Calculated properties

We ran harmonic transition-state theory on optB88-vdW//rev-vdW-DF2 on the reaction Si3H8* → SiH3SiH2* + SiH3* on Ni/Si-terminated NiSi(111) precovered with 1.3 iPr-amd per nm² (1.54 nm² cell, iPr-amd: N,N'-diisopropylacetamidinate) (remark: the same calculation in rev-vdW-DF2 missed its lab check on clean surfaces' barriers; the layer rearranges into a higher form than its reference, and a lower one may exist) and found that its log₁₀(k_−1/s⁻¹), reverse step, per site with θ = 1 for each reacting adsorbate, T = 300 °C is -6.6 and its log10 of the reactive sticking coefficient at 300 °C, neglecting site blocking by the layer is -5.9.

We ran HISS + one-dimensional multiphonon theory with HSE06 coupling on Cr on Ti's site in rutile TiO2 (space group P42/mnm) (net spin 2 μB at charge 0 and 3 μB at charge -1) (remark: depends on the cell's size; the host also self-traps holes; near or past the s-wave limit, so it only shows fast capture; such values missed their lab check badly, and real capture can be far faster) and found that its hole capture cross section by direct multiphonon emission at room temperature for the defect in charge state -1 is 1.8e-14 cm².

We ran r2SCAN ΔSCF on HSE06 geometries on an N atom (bonded to 3 Si at 1.67 to 1.75 Å; bonded to the added Si; 6.4 Å into the amorphous Si3N4 from the other interface) at interstitial Si (charge +2; 6.8 Å into the amorphous Si3N4 from the interface) in a stack of Si3N4 capped with SiO2 (remark: atoms' shifts narrowly missed their lab check; one small model of the interface; includes a wider rearrangement of the stack; a bond of the stack has broken; not converged with the cell's size) and found that its N 1s core-level shift with respect to the mean binding energy in the interior of a-Si3N4 without the defect is 0.57 eV.

When Si-Si bond oxidation by H2O2 in water (silicon cluster model SiH(OH)2-SiH3) (3 further explicit waters, etchant at 1 mol/L, a second alternative to the lowest path found, multistep oxidation) is calculated with PBE0-D3(BJ)/SMD//B3LYP-D4 (remark: this method missed its lab check), the Gibbs free energy barrier at 25 °C (largest rise from the reactants or any preceding minimum) is 81.7 kJ/mol.

We ran harmonic transition-state theory on rev-vdW-DF2 on the reaction Ir(cod)(Cp)* + O* → Ir(cod)* + cyclo[CH(O)CHCHCHCH]* on Ir(100) (cod: 1,5-cyclooctadiene) (remark: this method missed its lab check on barriers; the path may rise further; the barrier may be too low, as DFT didn't follow the whole path; only an estimate, as no saddle converged) and found that its 200 °C forward rate constant per site at unit coverages, log10(k/s⁻¹) is 10.9, its 300 °C forward rate constant per site at unit coverages, log10(k/s⁻¹) is 11.1, its 400 °C forward rate constant per site at unit coverages, log10(k/s⁻¹) is 11.3 and its log₁₀(k_−1/s⁻¹), reverse step, per site with θ = 1 for each reacting adsorbate, T = 300 °C is -15.0.

When a neutral Te atom on Ge's site in H-covered Ge(111) (1.25 nm² cell) is calculated with rev-vdW-DF2//r2SCAN+rVV10 (remark: r2SCAN+rVV10 missed its lab check; includes a rearrangement of the surface), the segregation energy from the eighth atomic layer to the second atomic layer (negative if favourable) is -0.96 eV and the layer-8-to-layer-3 segregation energy, negative if favored is -0.89 eV.

When polar orthorhombic (Pca21) ZrO2 with Ba on 6.25% of the cation sites and Ta on 12.5% of the cation sites (stress-free, one quasi-random Zr26Ta4Ba2O64 cell) is calculated with r2SCAN+rVV10, the mean Born dynamical charge of Ta is 6.28 e, the mean Born dynamical charge of Zr is 5.40 e, the mean Born dynamical charge of Ba is 2.87 e and the mean Born dynamical charge of O is -2.68 e.

We ran r2SCAN+rVV10 on SiMe3Cl adsorbed on Si(111), with one OH on each top Si atom (coverage 0.87 per nm², intact) (remark: not checked against measurements; an idealized termination) and found that its adsorption energy E_ads (negative = exothermic) is -0.42 eV.

When the reaction Hf(NMe2)2* + F* + HNMe2(g) → Hf(NMe2)3* + HF(g) at a top Hf atom (originally bonded to 6 F; already out on the surface, 6.3 Å from its lattice site) on fluorinated monoclinic HfO2(-111), with 18.3 F per nm² (in a rebuilt form of the surface, 1.31 nm² cell) is calculated with rev-vdW-DF2//r2SCAN+rVV10 (remark: not checked against measurements; includes a rearrangement of the surface; the last uptake includes an O atom's return to its site; the surface has many rebuilt forms, and lower ones may exist; the surface is metastable, as it has a lower form), the ΔE_uptake of the ligand is 1.16 eV.

We ran RPBE//rev-vdW-DF2 on the reaction Hf(N(CH3)2)Cp(NH)* → Hf(N(CH3)2)CpN* + H* on Hf/N-terminated HfN(100) (remark: the barrier may be too low, as DFT didn't follow the whole path) and found that its activation barrier relative to the adsorbed reactant is 1.61 eV.

When S on N's site next to Zn on Al's site in wurtzite AlN (space group P63mc) (charge +1, spin 1/2, about Cs symmetry, nucleus: N with 3 Al at 1.91 Å and 1 Zn at 2.14 Å, with the most spin) is calculated with r2SCAN on HSE06 geometries (remark: in a test radical the isotropic part was over 25% off the all-electron value), the ¹⁴N isotropic hyperfine coupling constant is 29.0 MHz and the ¹⁴N anisotropic hyperfine constant b (A∥ = a + 2b) is 24.1 MHz.

When a surface Hf atom (bonded to 6 O, and to N of the adsorbate; 1.8 Å below the adsorbate-free surface's top heavy atom) beside intact adsorbed SiH3(NEt2) on HfO2(-111) (monoclinic, hydroxylated, 2.3 terminal OH nm⁻² + 2.3 bridging OH nm⁻²) (adsorbed at an areal density of 0.76/nm²) is calculated with PBEsol ΔSCF on r2SCAN+rVV10 geometries (remark: its lab check passed, but had no case like this; less sure for a transition metal in a compound), the EB(Hf 4f7/2) − EB(substrate Hf 4f7/2) is 0.09 eV.